According to DFT (PBEsol), CrFeCo₂ in No. 119 (remark: doubtful) has a unit-cell parameter a of 3.462 angstrom, a unit cell dimension c of 6.994 angstrom, a volumetric mass density of 8.943 g/cm³, an average nearest-neighbor distance of 2.448 angstrom and a smallest interatomic separation of 2.448 angstrom.
At the DFT (r2SCAN) level, P substituting for Se in Sr₃SeTe₂ in No. 12 (1-in-5 replacement) shows a unit-cell parameter a of 8.070 angstrom, a unit-cell edge length b of 13.86 angstrom, a unit cell dimension c of 4.658 angstrom, a doped-site bond distance d_avg, averaged over the 6 nearest neighbours of 3.217 angstrom and a per-atom volume change ΔV/V0 of -0.035 %.
According to DFT (r2SCAN), Ga substituting for Hf in Hf2Si in I4/mcm (1 in 16) has a unit-cell parameter a of 6.557 angstrom, a unit cell dimension c of 5.137 angstrom, a doped-site bond distance d_avg, averaged over the 15 nearest neighbours of 3.174 angstrom and a per-atom volume change ΔV/V0 of -0.669 %.
At the DFT (r2SCAN) level, La₂AgSi₂ in No. 127 shows a unit-cell parameter a of 7.383 angstrom and a unit cell dimension c of 4.509 angstrom.
According to DFT (PBEsol), Ag₂GaBO₄ in No. 82 has a unit-cell parameter a of 4.845 angstrom, a unit cell dimension c of 7.585 angstrom, a volumetric mass density of 6.721 g/cm³, an average nearest-neighbor distance of 1.750 angstrom and an average distance from Ag to its 4 nearest neighbors of 2.358 angstrom.
At the DFT (r2SCAN) level, TiNi₂Si₆ in No. 12 shows a unit-cell parameter a of 7.457 angstrom, a unit-cell edge length b of 10.64 angstrom, a unit cell dimension c of 3.648 angstrom, a volumetric mass density of 4.389 g/cm³, an average nearest-neighbor distance of 2.378 angstrom and an average distance from Ti to its 8 nearest neighbors of 2.602 angstrom.
According to DFT (r2SCAN), Y substituting for Sr in SrAg₅ in No. 216 (1-in-4 replacement) has a unit-cell parameter a of 7.909 angstrom, a doped-site bond distance d_avg, averaged over the 16 nearest neighbours of 3.235 angstrom and a per-atom volume change ΔV/V0 of -1.353 %.
According to DFT (r2SCAN), Pb substituting for In in La₆In₂NF in No. 225 (1-in-8 replacement) has a unit-cell parameter a of 10.26 angstrom, a doped-site bond distance d_avg, averaged over the 12 nearest neighbours of 3.633 angstrom and a per-atom volume change ΔV/V0 of -0.098 %.
At the DFT (r2SCAN) level, Ti2Ir2Co2ZnGa in P-4m2 shows a unit-cell parameter a of 4.236 angstrom and a unit cell dimension c of 5.969 angstrom.
According to DFT (r2SCAN), Ga substituting for Sn in Sn₆SiO₈ in No. 119 (1-in-12 replacement) has a unit-cell parameter a of 7.328 angstrom, a unit cell dimension c of 10.14 angstrom, a doped-site bond distance d_avg, averaged over the 2 nearest neighbours of 1.876 angstrom and a per-atom volume change ΔV/V0 of -2.000 %.
At the DFT (r2SCAN) level, Ga substituting for Si in TiOsRuSi in F-43m (1 in 8) shows a unit-cell parameter a of 6.002 angstrom, a doped-site bond distance d_avg, averaged over the 8 nearest neighbours of 2.633 angstrom and a per-atom volume change ΔV/V0 of 0.600 %.
According to DFT (r2SCAN), Au substituting for Fe in Sc₂FeCo₃ in No. 166 (1-in-4 replacement) has a unit-cell parameter a of 4.935 angstrom, a unit cell dimension c of 12.14 angstrom, a doped-site bond distance d_avg, averaged over the 6 nearest neighbours of 2.578 angstrom and a per-atom volume change ΔV/V0 of 2.400 %.
At the DFT (PBEsol) level, Al substituting for Ni (next to 6 Cu and 6 Ni) in CoNiCu2 in P3m1 (25% Al) shows a unit-cell parameter a of 2.511 angstrom, a unit cell dimension c of 16.26 angstrom, a doped-site bond distance d_avg, averaged over the 12 nearest neighbours of 2.538 angstrom and a per-atom volume change ΔV/V0 of 2.490 %.
At the DFT (r2SCAN) level, Hf substituting for Ti (next to 4 Ga and 8 Ti) in Ti₂Ga in No. 63 (1-in-24 replacement) shows a unit-cell parameter a of 3.044 angstrom, a unit-cell edge length b of 14.00 angstrom, a unit cell dimension c of 4.576 angstrom, a doped-site bond distance d_avg, averaged over the 12 nearest neighbours of 2.880 angstrom and a per-atom volume change ΔV/V0 of 0.993 %.
According to DFT (r2SCAN), O substituting for N (site 2 of 4) in Sc₆InN₇ in No. 139 (14.3% O-doped) has a unit-cell parameter a of 3.186 angstrom, a unit cell dimension c of 31.77 angstrom, a doped-site bond distance d_avg, averaged over the 6 nearest neighbours of 2.273 angstrom and a per-atom volume change ΔV/V0 of -0.447 %.
At the DFT (r2SCAN) level, Ga₅AlP₂Sb₄ in No. 1 shows a unit-cell parameter a of 5.904 angstrom, a unit-cell edge length b of 5.921 angstrom and a unit cell dimension c of 9.303 angstrom.
According to DFT (r2SCAN), Au₃Ag₁₂In in No. 123 has a unit-cell parameter a of 4.143 angstrom and a unit cell dimension c of 16.38 angstrom.
At the DFT (r2SCAN) level, Hg substituting for Cd in CdSiPAs in No. 9 (1-in-8 replacement) shows a unit-cell parameter a of 8.207 angstrom, a unit-cell edge length b of 8.212 angstrom, a unit cell dimension c of 6.698 angstrom, a doped-site bond distance d_avg, averaged over the 4 nearest neighbours of 2.610 angstrom and a per-atom volume change ΔV/V0 of 0.000 %.
According to DFT (r2SCAN), pyrite-type palladium dinitride has a unit-cell parameter a of 5.020 angstrom.
At the DFT (r2SCAN) level, Cd substituting for Au (site 2 of 2) in MgAu₆Ag in No. 187 (1-in-18 replacement) shows a unit-cell parameter a of 5.809 angstrom, a unit cell dimension c of 4.793 angstrom, a doped-site bond distance d_avg, averaged over the 12 nearest neighbours of 2.930 angstrom and a per-atom volume change ΔV/V0 of 0.566 %.
According to DFT (r2SCAN), Te substituting for Se in TiSn₃S₆Se₂ in No. 5 (1-in-4 replacement) has a unit-cell parameter a of 12.71 angstrom, a unit-cell edge length b of 7.414 angstrom, a unit cell dimension c of 7.470 angstrom, a doped-site bond distance d_avg, averaged over the 3 nearest neighbours of 2.876 angstrom and a per-atom volume change ΔV/V0 of 1.795 %.
At the r2SCAN+D3(BJ) level, Sb substituting for Se (3-fold site) in Se₂Cl in No. 12 (1-in-24 replacement) shows a unit-cell parameter a of 12.95 angstrom, a unit-cell edge length b of 3.604 angstrom, a unit cell dimension c of 7.559 angstrom, a doped-site bond distance d_avg, averaged over the 3 nearest neighbours of 2.619 angstrom and a per-atom volume change ΔV/V0 of 1.591 %.
At the DFT (PBEsol) level, La substituting for Ba (9-fold site) in Ba₃Al₂Sn₃ in No. 11 (1-in-12 replacement) shows a unit-cell parameter a of 4.819 angstrom, a unit-cell edge length b of 16.12 angstrom, a unit cell dimension c of 6.808 angstrom, a doped-site bond distance d_avg, averaged over the 9 nearest neighbours of 3.433 angstrom and a per-atom volume change ΔV/V0 of -1.189 %.
According to hybrid DFT (HSE06), Bi substituting for Cu in rhombohedral ScCuO₂ (1-in-7 replacement) has a unit-cell parameter a of 3.215 angstrom, a unit cell dimension c of 17.58 angstrom, a doped-site bond distance d_avg, averaged over the 2 nearest neighbours of 2.239 angstrom and a per-atom volume change ΔV/V0 of 2.595 %.